First-principles data

| compound | system | functional | remark | result |
|---|---|---|---|---|
| 4H-silicon carbide | Cl on the C site paired with Ga on the Si site, 4H structure, net charge -1, near-Cs geometry, strictly C1 | HSE06 at r2SCAN's lattice | - | smallest bond length r(Cl–Si) at the defect centre 2.160 Å |
| Rh(acac)(cod) adsorbed on Rh(100) | acac: acetylacetonate, cod: 1,5-cyclooctadiene | detailed balance with unit sticking on optB88-vdW//rev-vdW-DF2 | the same calculation in rev-vdW-DF2 missed its lab check on binding energies; some starts fell apart, so it may be short-lived | desorption rate constant at 200 °C, log10(k/s⁻¹) -15.3; desorption rate constant at 300 °C, log10(k/s⁻¹) -9.2; desorption rate constant at 400 °C, log10(k/s⁻¹) -4.9 |